First-principles data

At the HISS level, a normal Al-O bond in the near-interface region of Al2SiO5 on GaN(0001) (1.4 Å into the amorphous Al2SiO5 from interface 1, the Ga face, (0001), of GaN against Al2SiO5, total charge 0, reaction: among the atoms of Al-O + HF, a step that breaks O-H, O-Al, O-Al, Al-F, Al-O and Al-F and forms O-H, Al-O, Al-F and Al-O) (remark: one path at one site in one model; an end point may not be fully relaxed; the path dips below its end; not checked against measurements) shows an energy of the reaction-path end point relative to the neutral site and HF at infinite separation of 0.81 eV.